- clean (0001) facet of Ru, reaction [C4H10O3P]H* + MoO2Cl2 → [C4H10O3P]MoOCl2(OH)* at a full inhibitor layer of butylphosphonic acid (bound by BuPO3H2 → PC4H10O3* + ½ H2; 5.7 per nm²), 1.57 nm² periodic slab, gas held at 10 Pa: transition-state theory on r2SCAN+rVV10 (remark: not checked against measurements; a chelated product may be lower; a product has no bond to the surface, and might desorb; an inhibitor lifts off the surface, over an unknown barrier; an unconfirmed saddle; its electronic state is in doubt; the adsorbed precursor is ionized, so this holds only at about one per cell; the product can fall back, so it assumes a further step that takes 1 s; the reference layer relaxed to a lower form; with estimated vibrations) log10 of the net turnover frequency in s⁻¹ at 250 °C, neglecting competing reactions -15.4, log10 of the net turnover frequency in s⁻¹ at 400 °C, neglecting competing reactions -15.0, log10 of the net turnover frequency in s⁻¹ at 550 °C, neglecting competing reactions -14.7
- amorphous Al2O3 with 7.2 OH per nm², reaction O-H* + MoCl5 → O-MoCl4* + HCl at a full inhibitor layer of butanoic acid (bound by nPrCOOH + OH* → C4H7O2* + H2O; 4.5 per nm²), 1.11 nm² cell, gas at 10 Pa: transition-state theory on optB88-vdW//r2SCAN+rVV10 (remark: not checked against measurements; from a constrained structure, not a true saddle; one patch of a glass that a learned potential made; the final products' energy is unknown; the slab has a lower form; with estimated vibrations) log10 of the net turnover frequency in s⁻¹ at 250 °C, neglecting competing reactions -33.9, log10 of the net turnover frequency in s⁻¹ at 400 °C, neglecting competing reactions -26.9, log10 of the net turnover frequency in s⁻¹ at 550 °C, neglecting competing reactions -22.4
- clean (100) surface of TiN, reaction Ru(EtCp)(dmpd) → Ru(EtCp)* + dmpd* (Ru(EtCp)(dmpd) = (2,4-dimethylpentadienyl)(ethylcyclopentadienyl)ruthenium) at a full inhibitor layer of butanethiol (bound by BuSH → C4H9S* + ½ H2; 5.6 per nm²), 1.78 nm² periodic slab, gas held at 10 Pa: transition-state theory on rev-vdW-DF2//r2SCAN+rVV10 (remark: not checked against measurements; a surface atom is drawn up, over an unknown barrier; from a constrained structure, not a true saddle; its electronic state is in doubt; the final products' energy is unknown; the inhibitors move aside, over an unknown barrier; the reference layer relaxed to a lower form; the top may be a constrained point on the way into the layer; with estimated vibrations) log10 of the net turnover frequency in s⁻¹ at 150 °C, neglecting competing reactions -98.0, log10 of the net turnover frequency in s⁻¹ at 250 °C, neglecting competing reactions -79.5, log10 of the net turnover frequency in s⁻¹ at 350 °C, neglecting competing reactions -66.9
- amorphous SiO2 with 4.1 × 10¹⁴ F atoms/cm², reaction Ru(tmm)(CO)3 → Ru(tmm)(CO)2* + CO (Ru(tmm)(CO)3 = tricarbonyl(trimethylenemethane)ruthenium), 1.45 nm² periodic slab, gas held at 10 Pa: transition-state theory on optB88-vdW//r2SCAN+rVV10 (remark: r2SCAN+rVV10 missed its lab check on sticking probabilities; a lower path may exist; one patch of a glass that a learned potential made; the slab has a lower form) log10 of the net turnover frequency in s⁻¹ at 150 °C, neglecting competing reactions -15.0, log10 of the net turnover frequency in s⁻¹ at 250 °C, neglecting competing reactions -12.1, log10 of the net turnover frequency in s⁻¹ at 350 °C, neglecting competing reactions -10.0, log10 of the net turnover frequency in s⁻¹ at 450 °C, neglecting competing reactions -8.6
- amorphous Si3N4 with surface densities of 4.3 NH2 and 4.3 NH per nm², reaction N-H* + HfCl4 → N-HfCl3* + HCl at a full inhibitor layer of acetylacetone (enol) (bound by Hacac + NH2* → C5H7O2* + NH3; 3.4 per nm²), 1.16 nm² periodic slab, gas held at 10 Pa: transition-state theory on optB88-vdW//r2SCAN+rVV10 (remark: not checked against measurements; an unconfirmed saddle; its edge-sharing tetrahedra may be unusually reactive; one patch of a glass that a learned potential made; the slab has a lower form; with estimated vibrations) log10 of the net turnover frequency in s⁻¹ at 150 °C, neglecting competing reactions -23.3, log10 of the net turnover frequency in s⁻¹ at 250 °C, neglecting competing reactions -17.2, log10 of the net turnover frequency in s⁻¹ at 350 °C, neglecting competing reactions -14.6
- clean (110) facet of Mo, reaction [C5H7O2]* + Mo(NMe2)4 → NMe2* + [C5H7O2]Mo(NMe2)3* (Mo(NMe2)4 = tetrakis(dimethylamido)molybdenum) at a full inhibitor layer of acetylacetone (enol) (bound by Hacac → C5H7O2* + ½ H2; 3.3 per nm²), 1.54 nm² periodic slab, gas held at 10 Pa: transition-state theory on optB88-vdW//r2SCAN+rVV10 (remark: not checked against measurements; from a constrained structure, not a true saddle; the final products' energy is unknown; with estimated vibrations) log10 of the net turnover frequency in s⁻¹ at 150 °C, neglecting competing reactions -50.5, log10 of the net turnover frequency in s⁻¹ at 250 °C, neglecting competing reactions -41.9, log10 of the net turnover frequency in s⁻¹ at 350 °C, neglecting competing reactions -36.0
- HfO2 (amorphous, bare surface), reaction HfCl4 → HfCl3* + Cl*, 1.19 nm² periodic slab, gas held at 10 Pa: transition-state theory on optB88-vdW//r2SCAN+rVV10 (remark: r2SCAN+rVV10 missed its lab check on sticking probabilities; an unconfirmed saddle; one patch of a glass that a learned potential made; other bonds change too; the adsorbed molecule has a nearly broken bond; the product can fall back, so it assumes a further step that takes 1 s; with estimated vibrations) log10 of the net turnover frequency in s⁻¹ at 150 °C, neglecting competing reactions 3.0, log10 of the net turnover frequency in s⁻¹ at 250 °C, neglecting competing reactions 2.5, log10 of the net turnover frequency in s⁻¹ at 350 °C, neglecting competing reactions 2.1, log10 of the net turnover frequency in s⁻¹ at 450 °C, neglecting competing reactions 1.8
- bare W(110), reaction Mo(MeCp)(CO)2(NO) → O* + C8H7MoNO2* (Mo(MeCp)(CO)2(NO) = dicarbonyl(methylcyclopentadienyl)(nitrosyl)molybdenum) at a full inhibitor layer of aniline (bound by aniline → C6H6N* + ½ H2; 2.0 per nm²), less one molecule per cell,, 1.48 nm² cell, gas at 10 Pa: transition-state theory on r2SCAN+rVV10 (remark: not checked against measurements; with estimated vibrations) log10 of the net turnover frequency in s⁻¹ at 150 °C, neglecting competing reactions 4.2, log10 of the net turnover frequency in s⁻¹ at 250 °C, neglecting competing reactions 4.2, log10 of the net turnover frequency in s⁻¹ at 350 °C, neglecting competing reactions 4.1
- bare Ge(100), with buckled dimers (p(2×2)), reaction SiH2Cl2 → SiH2Cl* + Cl*, 1.28 nm² cell, gas at 10 Pa: transition-state theory on rev-vdW-DF2//r2SCAN+rVV10 (remark: this method missed its lab check on sticking probabilities; a by-product's leaving isn't counted; a lower path may exist; the product can fall back, so it assumes a further step that takes 1 s) log10 of the net turnover frequency in s⁻¹ at 150 °C, neglecting competing reactions 0.2, log10 of the net turnover frequency in s⁻¹ at 250 °C, neglecting competing reactions -1.5, log10 of the net turnover frequency in s⁻¹ at 350 °C, neglecting competing reactions -3.1, log10 of the net turnover frequency in s⁻¹ at 450 °C, neglecting competing reactions -4.3